DFT results

r2SCAN run on Ca2N8Si5 in Cc, No. 9 finished: formation energy = -1.41 eV per atom
r2SCAN+rVV10 run on PbPr2S4 in I-42d finished: formation energy = -1.90 eV per atom
r2SCAN+U run on MoO7P2 in C2, No. 5 finished: formation energy = -2.33 eV per atom
r2SCAN run on intermetallic ReAl2 in Fddd, No. 70 finished: formation energy = -0.31 eV per atom
r2SCAN+rVV10 run on barium calcium hafnium oxide (BaCaHf2O6) in I4mm, No. 107 finished: formation energy = -3.64 eV per atom
HSE06 run on pyrochlore lutetium titanate in Fd-3m, No. 227 finished: formation energy = -3.45 eV per atom
r2SCAN run on scandium niobium silicide (Sc2Nb3Si3) in Amm2, No. 38 finished: formation energy = -0.74 eV per atom
r2SCAN run on intermetallic Mg3Au2Ga in P-3m1, No. 164 finished: formation energy = -0.45 eV per atom
r2SCAN run on zirconium nitride (Zr8N5) in P-4m2, No. 115 finished: formation energy = -1.52 eV per atom
r2SCAN run on NdMnSi in P4/nmm finished: formation energy = -0.62 eV per atom
r2SCANh run on indium titanate in Pnma, No. 62 finished: formation energy = -2.42 eV per atom
r2SCAN+rVV10 run on cesium magnesium indium bromide (Cs2MgInBr6) in Fm-3m, No. 225 finished: formation energy = -1.60 eV per atom
r2SCAN run on FeNi6Ge in Fm-3m finished: formation energy = -0.16 eV per atom
r2SCAN run on indium antimonate in P2/c, No. 13 finished: formation energy = -1.71 eV per atom
r2SCAN+rVV10 run on silver cadmium iodide (Ag3CdI3) in C2/m, No. 12 finished: formation energy = -0.07 eV per atom
r2SCANh run on barium tin oxide (BaSn3O4) in P-62c, No. 190 finished: formation energy = -1.84 eV per atom
r2SCAN run on sodium barium oxide (NaBa2O) in Cmme, No. 67 finished: formation energy = -1.43 eV per atom
r2SCAN+rVV10 run on LiNb2Se4 in P-3m1 finished: formation energy = -1.15 eV per atom
r2SCAN+U run on sodium copper iron oxide (Na3Cu2FeO6) in C2/m, No. 12 finished: formation energy = -1.33 eV per atom
r2SCAN run on Ba2F2Se3Sn in Pnma, No. 62 finished: formation energy = -2.40 eV per atom
r2SCAN+rVV10 run on AsP3Si2Zn2 in C2, No. 5 finished: formation energy = -0.36 eV per atom
r2SCAN run on nickel oxide (Ni15O16) in R-3m, No. 166 finished: formation energy = -1.13 eV per atom
r2SCAN+U run on double perovskite NiO6Sr2U finished: formation energy = -3.02 eV per atom
r2SCAN run on NaCu2NbS4 in Ama2 finished: formation energy = -0.90 eV per atom